DFT results

tetragonal Au₂MgSc (space group #123) / PBEsol / compression modulus 97 GPa
tetragonal CaCl₃SbSr₂ (space group #123) / PET-OMAD-S (machine-learned potential) / compression modulus 31 GPa